Calculated properties

formula; space group; system; theory; computed E_g^dir [eV]; observed
pyrite-type RuSe2; -; using the r²SCAN-relaxed structure; r²SCANh; 1.32; -
2MC-Sb5O7I; -; -; r²SCAN+rVV10; 2.98; optical gap 3.3 eV (2MC, single crystal, 298 K, optical absorption edge)
layered perovskite Sr2Nb2O7; Cmc21; -; r²SCAN0; 5.52; band gap 3.9 eV (layered perovskite)
zircon-type ScPO4; I41/amd; -; r²SCANh; 6.55; -